DFT results

compound; case; theory; remark; ground-state QTAIM charge of C [e]; Bader charge of C with the core hole (hole charge included) [e]; gain in QTAIM electron population of the adsorbate due to the core hole (exaggerates the charge transfer)
amorphous SiO2 with 4.1 OH groups/nm²; "C atom (in a molecule with no bond to the surface; bonded to 3 H and C) of intact adsorbed EtCOOH, coverage 0.69 per nm²"; r2SCAN on r2SCAN+rVV10 geometries; "one small patch, and a learned potential made the glass; the surface is metastable, as it has a lower form"; 0.05; -1.11; 0.06